Simulation summary

Calculations on trirutile-type nickel tantalate (001) (4.5 Å film) with HSEsol yield an EA of 6.52 eV.

Calculations on MgPb₂Se₃ (101̄0) in #164 (10.8 Å film) with HSE12 yield an EA of 3.53 eV.

With GGA-PBEsol, we obtain for the (100) surface of PdTl2Br2Cl4 in I4/mmm (13.9 Å film) an EA of 6.19 eV.

Calculations on a (100) film of Rb2NiSb2 (about 7 Å thick (on the ordered crystal's own axes), with As for the outermost Sb) with r²SCAN yield an EA of 1.03 eV.

Calculations on Na₃CoO₂ (100) in #136 (4.6 Å film) with GGA-PBEsol yield an EA of 1.54 eV.

With GGA-PBEsol, we obtain for Zn₃S₂Te (112̄0) in #156 (4.0 Å film) an EA of 3.11 eV.

Calculations on Ga₂Al₃P₃Sb₂ (010) in #44 (10.1 Å film) with WC yield an EA of 4.42 eV.

With r²SCAN, we obtain for MgSnBi₂ (110) in #122 (14.2 Å film) an EA of 4.22 eV.